{"compound": "Pm-3m NiAl(110) on R-3m NaScO2(10-14)", "method": "r2SCAN+rVV10", "shortest interatomic distance across the interface [angstrom]": 1.88, "interfacial dipole [eV]": 2.40}
{"compound": "Ti₂AlC(0001)/cubic C(111) junction", "method": "r2SCAN+rVV10", "shortest interatomic distance across the interface [angstrom]": 2.08}
{"compound": "Pnma Ru4Si3(001) on Fm-3m ThO2(111)", "method": "r2SCAN+rVV10", "shortest interatomic distance across the interface [angstrom]": 1.79, "interfacial dipole [eV]": 1.61}
{"compound": "hexagonal Co(101̄1)/ZnCl₂(100) junction", "method": "r2SCAN+rVV10", "shortest interatomic distance across the interface [angstrom]": 2.44, "interfacial dipole [eV]": -0.583}
{"compound": "Ag(110)/GaF₃(101̄4) junction", "method": "r2SCAN+rVV10", "shortest interatomic distance across the interface [angstrom]": 2.45, "interfacial dipole [eV]": -1.91}
{"compound": "Fm-3m Ca(111) on F-43m BAs(111)B", "method": "r2SCAN+rVV10", "shortest interatomic distance across the interface [angstrom]": 2.99}
{"compound": "LuMg(110)/hexagonal GaN(112̄0) junction", "method": "r2SCAN+rVV10", "shortest interatomic distance across the interface [angstrom]": 2.18, "interfacial dipole [eV]": -0.452}
{"compound": "NiTe₂(0001)/cubic ZnS(110) junction, fit 3", "method": "r2SCAN+rVV10", "shortest interatomic distance across the interface [angstrom]": 2.98, "interfacial dipole [eV]": -0.217}
{"compound": "P63/mmc Ti(10-10) on P63/mmc BN(0001), fit 2", "method": "r2SCAN+rVV10", "shortest interatomic distance across the interface [angstrom]": 2.19, "interfacial dipole [eV]": 0.877}
{"compound": "LiPd(101̄1)/AlGaN₂(100) [wurtzite (11-20)] junction, fit 3", "method": "r2SCAN+rVV10", "shortest interatomic distance across the interface [angstrom]": 1.88, "interfacial dipole [eV]": -1.01}
{"compound": "Nb₂C(100)/BaGeF₆(112̄0) junction, fit 2", "method": "r2SCAN+rVV10", "shortest interatomic distance across the interface [angstrom]": 2.34, "interfacial dipole [eV]": 0.514}
{"compound": "Cmcm Hf3AlN(021) on Ia-3 Mg3P2(110)", "method": "r2SCAN+rVV10", "shortest interatomic distance across the interface [angstrom]": 2.46, "interfacial dipole [eV]": 0.756}